DFT results

Within r2SCAN+U, Sr4MnTiO8 (Cmmm) is found to have a mean Bader basin volume (Sr) of 16.1 Å³, a mean Bader basin volume (Mn) of 6.5 Å³, a mean Bader basin volume (Ti) of 6.6 Å³ and a mean Bader basin volume (O) of 13.4 Å³. C6H8ClCuN2 (C2/c) was studied in r2SCAN+rVV10, where its electron effective mass equals 16.00 electron masses. Within r2SCAN, CsLa(SeO3)2 (C2/c) is found to have an electrons per atom (filled shells, Se 4p) of 2.1, a band centre from the valence band top (filled shells, Se 4p) of -4.57 eV, an electrons per atom (filled shells, O 2p) of 4.8 and a band centre from the valence band top (filled shells, O 2p) of -2.28 eV. KAgPO4 (Pna21) was studied in HSE06, where its calculated least direct gap equals 1.76 eV. monoclinic Sr2CoWO6 was studied in r2SCAN+U, where its field gradient Vzz (Sr) equals -3.30 ×10²¹ V/m², its field gradient's asymmetry (Sr) equals 0.62, its quadrupole coupling size (Sr) equals 24.4 MHz, its highest NQR line (Sr) equals 3.93 MHz, its field gradient Vzz (Co) equals 10.2 ×10²¹ V/m² and its field gradient's asymmetry (Co) equals 0.07. monoclinic PtAu2Sn4 (C2/m, #12) was studied in r2SCAN, where its mean Bader basin volume (Pt) equals 23.0 Å³, its mean Bader basin volume (Au) equals 25.0 Å³ and its mean Bader basin volume (Sn) equals 22.2 Å³. tetragonal PaOS (P4/nmm, #129) was studied in HSE06, where its calculated least direct gap equals 1.01 eV. Pt5GaSb (P4/mmm) was studied in r2SCAN (remark: metallic, and in good metals electrons carry most of the heat), where its bulk over shear modulus equals 2.92, its longitudinal sound speed equals 4.23 km/s, its transverse sound speed equals 2.05 km/s, its mean sound speed equals 2.31 km/s, its Debye temperature equals 268 K and its minimum lattice thermal conductivity equals 0.71 W/(m K). monoclinic Mn3Pd2Au6 (C2/m, #12) was studied in r2SCAN, where its sizes of spin moments (with spin-orbit coupling, Mn) equals 4.17 μB and its net spin moment (with spin-orbit coupling) equals 13.38 μB per formula unit. Within r2SCAN, perovskite ScRhO3 is found to have an electron effective mass of 2.40 electron masses. Within r2SCAN, monoclinic Rb3NpGe2O8 (C2/m, #12) is found to have a formation energy of -2.26 eV per atom. monoclinic Rb2SnS3 (C2/m, #12) was studied in r2SCAN+rVV10, where its electron mass (along b) equals 0.44 m_e, its electron mass (at 9° from [10−1]) equals 0.48 m_e and its electron mass (at 15° from [101]) equals 0.65 m_e.